First-principles data

compound, case, functional, remark, (1+/0) level relative to the valence band maximum [eV]
added Co atom in hydrogenated amorphous silicon carbide with 42% H (SiC:H), averaged over the lowest-energy site in each cell, HSE06 on r2SCAN geometries, not checked against measurements; the glass is a bond-switching model; this method may prefer other sites, 1.41